formula; case; method; remark; adsorption energy before reaction (negative if bound) [eV]; reaction energy (from the separated reactants to the separated products) [eV]; reaction energy (from the separated reactants to the adsorbed products, before desorption) [eV]; desorption energy of the gaseous product [eV]
(0001)-oriented beta-Si3N4 with surface concentrations of 6.0 NH2/nm2 and 6.0 NH/nm2; reaction N-H* + AlH3(NMe3) → N-AlH2(NMe3)* + H2 (first ligand exchange), A_cell = 1.50 nm²; rev-vdW-DF2//r2SCAN+rVV10; not checked against measurements; -0.74; -1.07; -1.13; 0.06